Simulation summary

At the r²SCANh level, neutral antisite antimony on the arsenic sublattice (site 4 of 5) in Ga2Al6As5Sb3 (Cm) (simulation box of 48 atoms) shows a theoretical largest gap near EF of 0.913 eV and a theoretical highest occupied to lowest unoccupied eigenvalue gap of 0.913 eV.
At the HSE12s level, neutral antisite scandium on the platinum sublattice in Sc5PtPd2 (Fmmm) (simulation box of 32 atoms) shows a density of states within about 0.4 eV of the Fermi energy of 0.817 states/eV per atom.
According to DFT (PBEsol), Rh2NiGe (Fm-3m) has a theoretical bandgap of 0.00 eV.
According to HISS, a (10-10)-oriented surface of Ti3Rh4Au (R-3m) (6.3 Å thin film) (remark: doubtful: it includes the strain energy of another functional's geometry) has a specific surface energy of 2.20 J/m2.
At the hybrid DFT (HSE06) level, MnCoPd2Ni8 (P-1) shows a theoretical bandgap of 0.00 eV.
According to DFT (r2SCAN), a (11-20)-oriented surface of Pd2CuIn (P3m1) (8.7 Å thin film) has a mean NN distance of 2.517 Å, a geometric slab thickness excluding atomic radii of 9.412 Å and a shortest interatomic distance of 2.347 Å.
At the r²SCAN+D3(BJ) level, S substituting for O (next to 1 Ge) in Ba2MgGe2O7 (P-421m) (1 in 14) shows a theoretical largest gap near EF of 3.666 eV and a theoretical highest occupied to lowest unoccupied eigenvalue gap of 3.666 eV.
At the DFT (r2SCAN) level, an aluminum dopant on a silicon site (next to 4 Mo, 1 Si and 4 Ti) in Ti2Mo3Si4 (P21/c) (1-in-16 replacement) shows a density of states within about 0.4 eV of the Fermi energy of 0.646 states/eV per atom.
According to r²SCAN+rVV10, Sc2In10CN11 (P1) has a maximum site-projected spin moment of 0.590 μB.
At the r²SCANh level, IrIn2BiO8 (Cmmm) (remark: not the ground state; doubtful) shows a theoretical largest gap near EF of 1.177 eV.
According to SevenNet-0 (machine-learned potential), Ba3CaAu2O4Cl2 (Pm) has a volume of 25.1 Å³ per atom.
According to DFT (r2SCAN), BaAgZn2Ga (C2) has a b lattice parameter of 10.15 Å, a cell length c of 4.687 Å, a density of 6.538 g/cm³, a mean NN distance of 2.786 Å and an average distance from Ga to its 5 nearest neighbors of 2.636 Å.
According to vdW-DF2, a ruthenium dopant on a niobium site in D022 niobium trialuminide (I4/mmm) (1-in-9 replacement) has a density of states within about 0.4 eV of the Fermi energy of 0.241 states/eV per atom.
At the DFT (r2SCAN) level, a (100)-oriented surface of NdRu2Ge2 (I4/mmm) (4.2 Å thin film) shows a mean NN distance of 2.556 Å, a geometric slab thickness excluding atomic radii of 2.860 Å and a shortest interatomic distance of 2.500 Å.
At the SevenNet-0 (machine-learned potential) level, LaYBi (I4/mmm) shows a B0 of 53 GPa.
At the PET-OMat-S (machine-learned potential) level, Cd2Zn4STe2Se3 (Cm) shows a ΔEf of -0.60 eV atom⁻¹.